{"compound": "Al₃NAs₂", "space_group": "I-4m2", "method": "GLLB-SC", "calculated band gap Eg [eV]": 1.13}
{"compound": "ordered Ta₀.₅Nb₀.₅Pt₅", "space_group": "C2/m", "method": "r2SCAN meta-GGA", "calculated band gap Eg [eV]": 0.00}
{"compound": "ordered Y₂In₀.₅Al₀.₅", "space_group": "P-6m2", "system": "on the lattice of Sc4InAl", "method": "DFT (PBEsol)", "calculated band gap Eg [eV]": 0.00}
{"compound": "Ca₂SnTe₃", "space_group": "Immm", "method": "DFT-LDA", "calculated band gap Eg [eV]": 1.11}
{"compound": "AgGaSO₅", "space_group": "C2/c", "system": "on the lattice of AgInSO5", "method": "DD-RSH-CAM", "calculated band gap Eg [eV]": 5.13}
{"compound": "chalcopyrite AuInTe₂", "method": "HSE06 hybrid DFT", "calculated band gap Eg [eV]": 0.00}
{"compound": "Mg₂CdSe₃", "space_group": "Cmc2₁", "method": "RS-DDH", "calculated band gap Eg [eV]": 3.36}
{"compound": "RbCsI₂O₆", "space_group": "Pm", "method": "HSE06 hybrid DFT", "calculated band gap Eg [eV]": 4.32}
{"compound": "GaSnSb", "space_group": "P-3m1", "system": "-3% uniaxial strain along [1-100]", "method": "LAK", "calculated band gap Eg [eV]": 0.00}
{"compound": "ScAlN2", "space_group": "R-3m", "system": "+2.25% shear strain between [1-100] and [11-20]", "method": "HSE06 hybrid DFT", "calculated band gap Eg [eV]": 1.86}
{"compound": "Cu₃AsS₄", "space_group": "P-43m", "system": "+3% biaxial strain in the (111) plane", "expt.": "unstrained Cu3AsS4 (phase not stated): band gap = 1.24 eV (298 K)", "method": "HSE12", "remark": "doubtful", "calculated band gap Eg [eV]": 0.79}
{"compound": "K₂RhO₂F", "space_group": "P-3m1", "method": "r2SCAN+rVV10", "calculated band gap Eg [eV]": 1.69}
{"compound": "BeZr", "space_group": "Cmcm", "method": "HSE06 hybrid DFT", "calculated band gap Eg [eV]": 0.00}
{"compound": "AgAuSn", "space_group": "F-43m", "method": "HSE06 hybrid DFT", "calculated band gap Eg [eV]": 0.00}
{"compound": "La₂Y₂PSbBi₂", "space_group": "P2/m", "system": "+1.2% biaxial strain in the (100) plane", "method": "r2SCAN+SOC", "calculated band gap Eg [eV]": 0.00}
{"compound": "Cd₂Mg₂STeSe₂", "space_group": "Amm2", "method": "HSE06 hybrid DFT", "calculated band gap Eg [eV]": 1.98}